Simulation summary

Crystal	Symmetry	Case	measured	Method	Remark	Result
PtTi$_{2}$	I4/mmm, no. 139	-	-	MVS	-	mean density of states in a window of roughly ±0.2 eV centred on E$_{F}$ 0.533 states/eV per atom; mean Fermi velocity ⟨v$_{F}$⟩ 5.271 10⁵ m/s
Ta2NbSb	P42/mmc	-	-	HSE03+SOC	-	mean density of states in a window of roughly ±0.2 eV centred on E$_{F}$ 0.261 states/eV per atom
silver hexathiohypodiphosphate (Ag$_{2}$PS$_{3}$)	Imm2, no. 44	-	-	SG4	-	mean density of states in a window of roughly ±0.2 eV centred on E$_{F}$ 0.259 states/eV per atom
vanadium monoselenide (VSe)	P$\bar{6}$m2, no. 187	on the lattice of TiSe	-	r²SCAN	-	mean density of states in a window of roughly ±0.2 eV centred on E$_{F}$ 1.034 states/eV per atom; mean Fermi velocity ⟨v$_{F}$⟩ 2.626 10⁵ m/s
PtSiGe	Pmn2$_{1}$, no. 31	-	-	HSE12	-	mean density of states in a window of roughly ±0.2 eV centred on E$_{F}$ 0.237 states/eV per atom
B1 chromium monocarbide	-	+1.6% biaxial strain in the (110) plane	-	WC	-	mean density of states in a window of roughly ±0.2 eV centred on E$_{F}$ 0.976 states/eV per atom; mean Fermi velocity ⟨v$_{F}$⟩ 2.446 10⁵ m/s; spin polarization around the Fermi energy 53.45 %; max. atomic spin moment m$_{s}$ 1.472 Bohr magnetons
NiPd$_{2}$RuGe$_{2}$	P$\bar{4}$m2, no. 115	+0.5% uniaxial strain along [001]	-	HISS	-	mean density of states in a window of roughly ±0.2 eV centred on E$_{F}$ 0.433 states/eV per atom
Al$_{3}$Rh$_{2}$Mn	P4/mmm, no. 123	-	-	LDA	-	mean density of states in a window of roughly ±0.2 eV centred on E$_{F}$ 0.383 states/eV per atom; spin polarization around the Fermi energy -9.42 %; max. atomic spin moment m$_{s}$ 2.064 Bohr magnetons
In$_{5}$N$_{4}$P	R3m, no. 160	-0.75% uniaxial strain along [0001]	-	optB88-vdW	-	mean density of states in a window of roughly ±0.2 eV centred on E$_{F}$ 0.067 states/eV per atom
Mo$_{2}$SiGe	Amm2, no. 38	-	-	HSE06	-	mean density of states in a window of roughly ±0.2 eV centred on E$_{F}$ 0.313 states/eV per atom
ZrWSi	P-62m	-	-	r²SCAN	-	mean density of states in a window of roughly ±0.2 eV centred on E$_{F}$ 0.970 states/eV per atom
dihafnium silicide (Hf$_{2}$Si)	I4/mcm, no. 140	+1% uniaxial strain along [110]	-	HSE06	-	mean density of states in a window of roughly ±0.2 eV centred on E$_{F}$ 0.337 states/eV per atom; strain-induced change in total energy 1.386 meV per atom; uniaxial stress (tension positive) 2.368 GPa
Ni$_{3}$CoLa$_{4}$Ca$_{2}$	Cm, no. 8	-	-	HSE06	-	mean density of states in a window of roughly ±0.2 eV centred on E$_{F}$ 0.672 states/eV per atom
TiV2Ga4	I4/mmm	-	-	PBEsol	-	mean density of states in a window of roughly ±0.2 eV centred on E$_{F}$ 0.389 states/eV per atom; polycrystalline shear modulus in the Voigt-Reuss-Hill approximation 96.79 GPa; E$_{VRH}$ 237.5 GPa; second-order elastic constant C$_{11}$ 251.5 GPa; second-order elastic constant C$_{12}$ 123.5 GPa; second-order elastic constant C$_{13}$ 75.28 GPa
Mo$_{3}$W	Immm, no. 71	on the lattice of TiMo3	-	PBEsol	-	mean density of states in a window of roughly ±0.2 eV centred on E$_{F}$ 0.562 states/eV per atom; mean Fermi velocity ⟨v$_{F}$⟩ 7.137 10⁵ m/s; unscreened plasma energy averaged over polarisation directions 8.293 eV; ρ$_{0λ}$ averaged over transport directions 6.521 10⁻¹⁶ Ω m²
YRu2P2	I4/mmm	-	-	TM	-	mean density of states in a window of roughly ±0.2 eV centred on E$_{F}$ 0.368 states/eV per atom
GaNiTi$_{2}$	P4/mmm, no. 123	-	-	PBEsol	-	mean density of states in a window of roughly ±0.2 eV centred on E$_{F}$ 0.965 states/eV per atom; mean Fermi velocity ⟨v$_{F}$⟩ 2.552 10⁵ m/s; polycrystalline shear modulus in the Voigt-Reuss-Hill approximation 61.17 GPa; E$_{VRH}$ 160.9 GPa; second-order elastic constant C$_{11}$ 192.4 GPa; second-order elastic constant C$_{12}$ 105.6 GPa
IrTi$_{2}$	I4/mcm, no. 140	-	-	r²SCAN	-	mean density of states in a window of roughly ±0.2 eV centred on E$_{F}$ 1.076 states/eV per atom
La2Pd2GeAs	P-6m2	-	-	r²SCAN+D3(BJ)-ATM+SOC	-	mean density of states in a window of roughly ±0.2 eV centred on E$_{F}$ 0.534 states/eV per atom
C40 tantalum digermanide	-	at 10 GPa	-	r²SCAN	-	mean density of states in a window of roughly ±0.2 eV centred on E$_{F}$ 0.333 states/eV per atom
ZrAl2	P6/mmm	-	-	AM05	-	mean density of states in a window of roughly ±0.2 eV centred on E$_{F}$ 0.401 states/eV per atom; mean Fermi velocity ⟨v$_{F}$⟩ 6.175 10⁵ m/s
MoRbSeO$_{6}$	P312, no. 149	+1% uniaxial strain along [11-20]	-	HSE06	doubtful: the k-mesh, or the interpolation on it, may be too coarse	mean density of states in a window of roughly ±0.2 eV centred on E$_{F}$ 0.154 states/eV per atom
Ba2Mg3Ga	R-3m	-	-	HSEsol	-	mean density of states in a window of roughly ±0.2 eV centred on E$_{F}$ 0.644 states/eV per atom
ruthenium platinum nickel silicide (RuPtNiSi3)	No. 160	-	-	optB88-vdW	-	mean density of states in a window of roughly ±0.2 eV centred on E$_{F}$ 0.600 states/eV per atom
CoPd3	P4/mmm	-1% biaxial strain in the (001) plane	unstrained CoPd3 (phase not stated): ordered moment 2 μB (for Co, neutron diffraction)	PBEsol+SOC	-	mean density of states in a window of roughly ±0.2 eV centred on E$_{F}$ 1.042 states/eV per atom; max. atomic spin moment m$_{s}$ 1.989 Bohr magnetons; highest atom-resolved orbital moment m$_{L}$ in absolute value 0.100 Bohr magnetons
CoInSi	P21/m	+1% biaxial strain in the (010) plane	-	r²SCAN	-	mean density of states in a window of roughly ±0.2 eV centred on E$_{F}$ 0.521 states/eV per atom; strain-induced change in total energy 2.072 meV per atom; direction-averaged in-plane stress σ$_{ip}$ (positive for tension) 2.160 GPa
B2 LaMg	-	-	-	PBEsol	-	mean density of states in a window of roughly ±0.2 eV centred on E$_{F}$ 1.014 states/eV per atom; mean Fermi velocity ⟨v$_{F}$⟩ 3.729 10⁵ m/s; unscreened plasma energy averaged over polarisation directions 3.809 eV; ρ$_{0λ}$ averaged over transport directions 14.47 10⁻¹⁶ Ω m²
AuNiBa$_{2}$As$_{2}$	P$\bar{6}$m2, no. 187	-	-	HSE06	-	mean density of states in a window of roughly ±0.2 eV centred on E$_{F}$ 0.219 states/eV per atom
CoHfGe$_{2}$Si$_{2}$	R3m, no. 160	-	-	r²SCAN+rVV10	-	mean density of states in a window of roughly ±0.2 eV centred on E$_{F}$ 0.248 states/eV per atom
LaNiGe2	R-3m	-	-	HSE06	-	mean density of states in a window of roughly ±0.2 eV centred on E$_{F}$ 0.272 states/eV per atom; mean Fermi velocity ⟨v$_{F}$⟩ 6.880 10⁵ m/s
CrFe4Pd	F-43m	-	-	r²SCAN+SOC	-	mean density of states in a window of roughly ±0.2 eV centred on E$_{F}$ 0.656 states/eV per atom; max. atomic spin moment m$_{s}$ 3.464 Bohr magnetons; highest atom-resolved orbital moment m$_{L}$ in absolute value 0.047 Bohr magnetons
Nb$_{2}$Ta$_{2}$CN$_{3}$	Amm2, no. 38	-	-	HISS	-	mean density of states in a window of roughly ±0.2 eV centred on E$_{F}$ 0.357 states/eV per atom